Calculated properties

Compound, Method, Result
Ni2Si on top of 3C-SiC (110), DFT-r2SCAN, areal energy density of the interface 2.31 J/m²
tetragonal Ti3Ge (101)/hexagonal K3P (10-10) junction, r2SCAN+rVV10, shortest interfacial contact distance 2.39 Å; interface dipole barrier 2.15 eV
cubic PdCu3 (100)/tetragonal Ba3SiO5 (001) junction, r2SCAN+rVV10, shortest interfacial contact distance 1.89 Å; interface dipole barrier 3.71 eV
monolayer SnSe2 in contact with Pt3Sn (111), r2SCAN+rVV10, work per unit area to rigidly separate the interface 1.464 J/m²; interface distance d 2.392 Å; WF of the contact 5.282 eV; change in E_vac after adding the 2D layer -0.251 eV